DFT results

* Hf$_{0.5}$Zr$_{0.5}$O$_{2}$ (polar orthorhombic Pca2₁) doped with Gd on 6.25% of the cation sublattice and charge-balanced by vacancies on 1.56% of O sites, (001) film at -2% biaxial strain, one quasi-random Hf15Zr15Gd2O63 cell: r2SCAN+rVV10 (remark: not checked against measurements) mean static k value at fixed strain 21.8, static dielectric constant perpendicular to the film plane at constant strain 24.6, tr(ε$_{∞}$)/3 4.85, static dielectric constant along the long a axis at fixed strain 18.8, clamped static relative permittivity along b 22.1, static dielectric tensor component ε$_{33}$ at fixed strain, with 3 along the polar axis c 24.6
* tetragonal (P42/nmc) HfO2 with Ti on 12.5% of the cation sites, clamped to the polar phase's (111) plane at 0% biaxial strain, in its own lowest orientation, one quasi-random Hf28Ti4O64 cell: DFT-LDA (remark: the same calculation in r2SCAN+rVV10 missed its lab check; the tetragonal cell is distorted, and is tetragonal only on average) mean static k value at fixed strain 31.9, static permittivity normal to the film at fixed strain, with its fourfold axis at about 55° to the film's normal 31.1, minimum principal value of the static relative permittivity tensor at fixed strain 19.8, intermediate principal static dielectric constant at constant strain 36.4, largest principal static relative permittivity ε^S 39.5
* monoclinic (P21/c) ZrO2 with Al on 12.5% of the cation sites and compensating vacancies on 3.12% of the O sites, with the dopants filling adjacent cation planes in turn, normal to the polar phase's a axis, stress-free, Zr28Al4O62 cell: r²SCAN mean static k value at fixed strain 19.3, minimum principal value of the static relative permittivity tensor at fixed strain 16.0, intermediate principal static dielectric constant at constant strain 20.2, largest principal static relative permittivity ε^S 21.7
* monoclinic P21/c HfO$_{2}$ with 3.12% cation-site Ba doping and 1.56% of O sites vacant for charge compensation, clamped to the polar phase's (111) plane at -2% biaxial strain, in its own lowest orientation, one quasi-random Hf31BaO63 cell: r²SCAN (remark: not checked against measurements; the monoclinic phase is strongly distorted) mean static k value at fixed strain 23.8, strain-clamped static permittivity along the film normal, long axis at ~55° and twofold axis at ~55° to the normal, normal within its acute angle 27.6, tr(ε$_{∞}$)/3 4.53, minimum principal value of the static relative permittivity tensor at fixed strain 18.0, intermediate principal static dielectric constant at constant strain 24.2, largest principal static relative permittivity ε^S 29.2
* t-phase Hf$_{0.5}$Zr$_{0.5}$O$_{2}$ (space group P42/nmc) with 6.25 cation% Ti, clamped to the polar phase's (111) plane at -3% biaxial strain, in its own lowest orientation, one quasi-random Hf15Zr15Ti2O64 cell: r²SCAN (remark: the same calculation in r2SCAN+rVV10 missed its lab check; the tetragonal cell is distorted, and is tetragonal only on average; linear only in small fields) mean static k value at fixed strain 28.8, static permittivity normal to the film at fixed strain, with its fourfold axis at about 55° to the film's normal 30.2, minimum principal value of the static relative permittivity tensor at fixed strain 16.8, intermediate principal static dielectric constant at constant strain 32.3, largest principal static relative permittivity ε^S 37.3
* polar orthorhombic ZrO$_{2}$ whose cation sites are 6.25% Al and 6.25% Gd, with 3.12% of the O sites vacant to compensate, stress-free, one quasi-random Zr28Al2Gd2O62 cell: DFT-LDA (remark: a more distorted form of the stress-free polar phase is lower) mean static k value at fixed strain 25.2, static dielectric constant along the long a axis at fixed strain 20.0, clamped static relative permittivity along b 26.9, static dielectric tensor component ε$_{33}$ at fixed strain, with 3 along the polar axis c 28.7
* Be-substituted rutile TiO$_{2}$ (12-f.u. supercell, 1 Be_Ti, 1 oxygen vacancy), lowest arrangement found, stress-free, space group P1, the ideal rutile cell's axes a ≤ b, single domain at 0 K and fixed strain: GGA-PBEsol (remark: the same calculation in r2SCAN+rVV10 missed its lab check; a very soft mode makes the permittivity uncertain along one axis; the cell is polar, so this may be a frozen ferroelectric's response; undoped rutile TiO2 comes out much too soft) average static permittivity ⟨ε$_{s}$⟩ 151, total (electronic + ionic) dielectric constant along a 98.1, static permittivity ε$_{b}$ 95.0, c-axis static dielectric constant 260
* ZrO$_{2}$ (polar orthorhombic Pca2₁) doped with In on 6.25% of the cation sublattice and charge-balanced by vacancies on 1.56% of O sites, (001) film at +2% biaxial strain, one quasi-random Zr30In2O63 cell: r²SCAN (remark: not checked against measurements) mean static k value at fixed strain 28.1, static dielectric constant perpendicular to the film plane at constant strain 30.5, tr(ε$_{∞}$)/3 4.96, static dielectric constant along the long a axis at fixed strain 22.1, clamped static relative permittivity along b 31.8, static dielectric tensor component ε$_{33}$ at fixed strain, with 3 along the polar axis c 30.5
* polar orthorhombic (Pca21) HfO2 with N on 3.12% of the anion sites and compensating vacancies on 1.56% of the O sites, (111) film at 0% biaxial strain, Hf32O61N2 cell: r2SCAN+rVV10 (remark: not checked against measurements) mean static k value at fixed strain 20.9, static dielectric constant perpendicular to the film plane at constant strain 20.8, tr(ε$_{∞}$)/3 4.80, static dielectric constant along the long a axis at fixed strain 18.9, clamped static relative permittivity along b 22.0, static dielectric tensor component ε$_{33}$ at fixed strain, with 3 along the polar axis c 21.7
* monoclinic (P21/c) HfO$_{2}$ with Nb on 6.25% of cation sites and N on 3.12% of anion sites, stress-free, one quasi-random Hf30Nb2O62N2 cell: r2SCAN+rVV10 mean static k value at fixed strain 18.3, minimum principal value of the static relative permittivity tensor at fixed strain 14.6, intermediate principal static dielectric constant at constant strain 19.5, largest principal static relative permittivity ε^S 20.8
* anatase TiO$_{2}$ supercell of 8 formula units with 4 Ti replaced by Ga and 2 O vacancies, lowest arrangement found, stress-free, space group P1, the ideal anatase cell's axes a ≤ b, single domain at 0 K and fixed strain: DFT-LDA (remark: the same calculation in r2SCAN+rVV10 missed its lab check; the anatase cell is probably only metastable; the anatase cell is partly reconstructed) average static permittivity ⟨ε$_{s}$⟩ 17.9, total (electronic + ionic) dielectric constant along a 13.0, static permittivity ε$_{b}$ 21.8, c-axis static dielectric constant 18.9
* monoclinic Hf$_{0.5}$Zr$_{0.5}$O$_{2}$, space group P21/c, with Ce substituted on 12.5% of the cation sublattice, stress-free, one quasi-random Hf14Zr14Ce4O64 cell: GGA-PBEsol mean static k value at fixed strain 21.2, minimum principal value of the static relative permittivity tensor at fixed strain 18.0, intermediate principal static dielectric constant at constant strain 21.6, largest principal static relative permittivity ε^S 23.9
* SrTiO$_{3}$ perovskite with 1 W on Ti sites and 1 strontium vacancy per 8 f.u., lowest arrangement found, stress-free, space group R3, pseudocubic axes a ≤ b ≤ c, single domain at 0 K and fixed strain: DFT-LDA (remark: the same calculation in r2SCAN+rVV10 missed its lab check; the cell is polar, so this may be a frozen ferroelectric's response; omits the quantum motion that keeps real SrTiO3 non-polar) average static permittivity ⟨ε$_{s}$⟩ 114, total (electronic + ionic) dielectric constant along a 114, static permittivity ε$_{b}$ 114, c-axis static dielectric constant 114
* sub-stoichiometric tetragonal HfO$_{2}$ (P42/nmc) with 1.56% uncompensated vacancies on O sites, clamped to the polar phase's (111) plane at 0% biaxial strain, in its own lowest orientation, Hf32O63 cell: r²SCAN (remark: the same calculation in r2SCAN+rVV10 missed its lab check; functionals disagree widely) mean static k value at fixed strain 119.0, static permittivity normal to the film at fixed strain, with its fourfold axis at about 55° to the film's normal 153.3, minimum principal value of the static relative permittivity tensor at fixed strain 16.9, intermediate principal static dielectric constant at constant strain 116.6, largest principal static relative permittivity ε^S 223.6
* Al,Ti-codoped t-Hf$_{0.5}$Zr$_{0.5}$O$_{2}$ (P42/nmc) with 12.5% Al and 6.25% Ti on the cation sublattice and 3.12% of O sites vacant for charge compensation, stress-free, one quasi-random Hf13Zr13Al4Ti2O62 cell: DFT-LDA (remark: the same calculation in r2SCAN+rVV10 missed its lab check; the tetragonal cell is distorted, and is tetragonal only on average) mean static k value at fixed strain 34.3, minimum principal value of the static relative permittivity tensor at fixed strain 21.1, intermediate principal static dielectric constant at constant strain 39.7, largest principal static relative permittivity ε^S 42.2
* Hf$_{0.5}$Zr$_{0.5}$O$_{2}$ (polar orthorhombic Pca2₁) doped with Er on 12.5% of the cation sublattice and charge-balanced by vacancies on 3.12% of O sites, stress-free, one quasi-random Hf14Zr14Er4O62 cell: r2SCAN+rVV10 mean static k value at fixed strain 24.1, static dielectric constant along the long a axis at fixed strain 20.3, clamped static relative permittivity along b 24.0, static dielectric tensor component ε$_{33}$ at fixed strain, with 3 along the polar axis c 28.0